DFT results

1. lithium indium bismuth selenide LiIn2BiSe2 (I-4m2): r²SCAN bulk modulus 34 GPa
2. hafnium vanadium antimonide Hf6VSb2 (P-62m), at 3 GPa: BEEF-vdW density of states within about 0.2 eV of the Fermi level 0.778 states/eV per atom